* HfBeSi in No. 194: r2SCAN enthalpy of formation -0.7 eV/atom
* ReBe16Sn15As32 in No. 81: r2SCANh enthalpy of formation -0.2 eV/atom
* stannite Cu2BeSnSe4: r2SCAN+rVV10 enthalpy of formation -0.5 eV/atom
* TmCo2Ge2 in No. 139: r2SCAN enthalpy of formation -0.5 eV/atom
* KSbCl4 in No. 13: vdW-DF3-opt2 enthalpy of formation -1.4 eV/atom
* Sc6Mg2C in No. 225: r2SCAN enthalpy of formation -0.2 eV/atom
* Gd2RuCd in No. 123: r2SCAN enthalpy of formation -0.3 eV/atom
* NaScP2S6 in No. 163: r2SCAN enthalpy of formation -1.0 eV/atom
* AgHg2BSe4 in No. 31: r2SCAN+rVV10 enthalpy of formation -0.2 eV/atom
* NaBO2 in No. 167: r2SCAN enthalpy of formation -2.4 eV/atom; vs expt.: formation enthalpy = -234 kcal/mol, or -2.54 eV/atom (polycrystal, 298 K, solution calorimetry)
* Y2Hf2N3 in No. 12: PBEsol enthalpy of formation -1.6 eV/atom
* La2Ni4GaSi3 in No. 115: r2SCAN enthalpy of formation -0.7 eV/atom
* Li3PdAu4 in No. 123: r2SCAN enthalpy of formation -0.4 eV/atom
* TiGaSi in No. 63: LDA enthalpy of formation -0.6 eV/atom
* Li3Pd in No. 225: r2SCAN enthalpy of formation -0.3 eV/atom
* Sc3BiO in No. 221: r2SCANh enthalpy of formation -1.4 eV/atom